DFT results

Within r²SCAN+rVV10, Rh(001) in contact with CaMoO₄(001) is found to have an equilibrium interface separation d_eq of 1.70 Å.

RuAl(110) on BaF2(110) (fluorite structure) was studied in r²SCAN+rVV10, where its equilibrium interface separation d_eq equals 2.41 Å.

Sc(0001) on LaInO3(001) (orthorhombic perovskite structure) was studied in r²SCAN+rVV10 (remark: the interface didn't stay intact), where its equilibrium interface separation d_eq equals -0.53 Å.

Ta(110) on BAs(110) (zinc blende structure) was studied in r²SCAN+rVV10, where its equilibrium interface separation d_eq equals 1.47 Å.

Within r²SCAN+rVV10, K(110) in contact with LaAlO₃(101̄0) is found to have an equilibrium interface separation d_eq of 1.70 Å.

Al(111) in contact with NiSi₂(111) was studied in r²SCAN+rVV10, where its equilibrium interface separation d_eq equals 2.12 Å.

Ca(111) on C(111) (diamond structure) was studied in r²SCAN+rVV10, where its equilibrium interface separation d_eq equals 2.13 Å.

W(110) in contact with PbWO₄(101) was studied in r²SCAN+rVV10, where its equilibrium interface separation d_eq equals 2.12 Å.

Within r²SCAN+rVV10, Ru(0001) in contact with CdF₂(110) is found to have an equilibrium interface separation d_eq of 2.17 Å.

Within r²SCAN+rVV10, Al(111) on KCl(001) (rock salt structure) is found to have an equilibrium interface separation d_eq of 2.98 Å.

Au(001) in contact with Ti-terminated PbTiO₃(100) was studied in r²SCAN+rVV10, where its equilibrium interface separation d_eq equals 2.45 Å.

Within r²SCAN+rVV10, Ru(0001) on Al2O3(11−20) (corundum structure) is found to have an equilibrium interface separation d_eq of 1.83 Å.

Bi(0001) in contact with Ca-terminated CaSnO₃(010) was studied in r²SCAN+rVV10, where its equilibrium interface separation d_eq equals 2.66 Å.

Within r²SCAN+rVV10, Pt(001) in contact with corundum-type Ga₂O₃(0001) is found to have an equilibrium interface separation d_eq of 1.93 Å.

Within r²SCAN+rVV10, Zn(0001) in contact with LaScO₃(001) is found to have an equilibrium interface separation d_eq of 2.40 Å.

Within r²SCAN+rVV10, Os(0001) on LaScO3(001) (orthorhombic perovskite structure) is found to have an equilibrium interface separation d_eq of 1.80 Å.

Sn(100) in contact with SrF₂(111) was studied in r²SCAN+rVV10, where its equilibrium interface separation d_eq equals 2.84 Å.

Within r²SCAN+rVV10, Ni(001) in contact with BaSO₄(001) is found to have an equilibrium interface separation d_eq of 2.10 Å.

Within r²SCAN+rVV10, Bi(0001) in contact with polar orthorhombic hafnia-type HfO₂(110) is found to have an equilibrium interface separation d_eq of 2.35 Å.

Ru(0001) in contact with graphite-type C(0001) was studied in r²SCAN+rVV10, where its equilibrium interface separation d_eq equals 2.22 Å.

Ir(001) in contact with corundum-type In₂O₃(0001) was studied in r²SCAN+rVV10, where its equilibrium interface separation d_eq equals 1.96 Å.

Within r²SCAN+rVV10, Tl(0001) on Li-ended LiAlO2(101) (γ-LiAlO2 structure) is found to have an equilibrium interface separation d_eq of 1.98 Å.

Os(0001) in contact with C54-type TiSi₂(010) was studied in r²SCAN+rVV10, where its equilibrium interface separation d_eq equals 1.85 Å.

Within r²SCAN+rVV10, Tl(0001) on GaN(10−10) (wurtzite structure) is found to have an equilibrium interface separation d_eq of 2.51 Å.

Within r²SCAN+rVV10, Pd(001) in contact with CaTiO₃(001) is found to have an equilibrium interface separation d_eq of 1.94 Å.

Cu(111) in contact with BaWO₄(101) was studied in r²SCAN+rVV10, where its equilibrium interface separation d_eq equals 2.46 Å.

Within r²SCAN+rVV10, Al(001) in contact with CaCO₃(101̄4) is found to have an equilibrium interface separation d_eq of 1.70 Å.

Within r²SCAN+rVV10, CoAl(110) in contact with Zr-terminated CaZrO₃(010) is found to have an equilibrium interface separation d_eq of 1.41 Å.

Within r²SCAN+rVV10, W(110) on HfSiO4(100) (zircon structure) is found to have an equilibrium interface separation d_eq of 1.94 Å.

Na(110) in contact with Sr-terminated SrHfO₃(010) was studied in r²SCAN+rVV10, where its equilibrium interface separation d_eq equals 2.70 Å.

W(110) on CaO(110) (rock salt structure) was studied in r²SCAN+rVV10, where its equilibrium interface separation d_eq equals 2.28 Å.

Na(110) in contact with diamond-type C(111) was studied in r²SCAN+rVV10, where its equilibrium interface separation d_eq equals 2.28 Å.